Mg3HfTi2N6 [C2/m] was studied in DFT (r2SCAN), where its energy spacing of the two uppermost valence bands equals 0.00 eV.
Cs3Pb2Cl7 (cesium lead chloride) [I4/mmm] was studied in r2SCAN+rVV10, where its energy spacing of the two uppermost valence bands equals 0.34 eV.
perovskite KMgF3 [Pm-3m] was studied in DFT (r2SCAN), where its energy spacing of the two uppermost valence bands equals 0.00 eV.
LiBaLaCl6 [P-31c] was studied in r2SCAN+rVV10, where its energy spacing of the two uppermost valence bands equals 0.00 eV.
calcium triflate [R-3] was studied in r2SCAN+rVV10, where its energy spacing of the two uppermost valence bands equals 0.01 eV.
Within DFT (r2SCAN), LiScCr2O8 (lithium scandium chromium oxide) [I-4m2] is found to have an energy spacing of the two uppermost valence bands of 0.16 eV.
Within r2SCAN+rVV10, KLiSn2Cl6 (potassium lithium tin chloride) [P1] is found to have an energy spacing of the two uppermost valence bands of 0.44 eV.
C10H6N2O4 [C2/c] was studied in r2SCAN+rVV10, where its energy spacing of the two uppermost valence bands equals 0.00 eV.
C38H18O12S2 [P-1] was studied in r2SCAN+rVV10, where its energy spacing of the two uppermost valence bands equals 0.00 eV.
Within r2SCAN+rVV10, Cs2AgCl7 [I4/mmm] is found to have an energy spacing of the two uppermost valence bands of 0.00 eV.
NaTl2InCl6 (sodium thallium indium chloride) [P21/c] was studied in r2SCAN+rVV10, where its energy spacing of the two uppermost valence bands equals 0.00 eV.
Rb2P3 (rubidium phosphide) [Fmmm] was studied in r2SCAN+rVV10, where its energy spacing of the two uppermost valence bands equals 0.73 eV.
K3NaV2O7 (potassium sodium vanadium oxide) [C2/m] was studied in DFT (r2SCAN), where its energy spacing of the two uppermost valence bands equals 0.01 eV.
Y4Zr3O12 [P1] was studied in DFT (r2SCAN), where its energy spacing of the two uppermost valence bands equals 0.00 eV.
Within r2SCAN+rVV10, Rb2Na2TeS [P4mm] is found to have an energy spacing of the two uppermost valence bands of 0.00 eV.
Tl2ThTe3 (thallium thorium telluride) [C2/m] was studied in r2SCAN+rVV10, where its energy spacing of the two uppermost valence bands equals 0.42 eV.